Calculated properties

Calculations on O-site Cl neighboring O-site C in monoclinic zirconia [P2$_1$/c] (charge 0, spin 1/2, on the O site with 4 Zr at a mean 2.21 Å and the O site with 3 Zr at a mean 2.09 Å, about C1 symmetry, nucleus: Zr with 6 O at 2.07 to 2.36 Å and 1 C at 2.21 Å, 2.21 Å from the atom with the most spin) with PBEsol on HSE06 geometries (remark: this charge is never the stable one; the isotropic part lacks core polarization) yield a ⁹¹Zr anisotropic hyperfine coupling constant b (A∥ = a + 2b) of -18.4 MHz.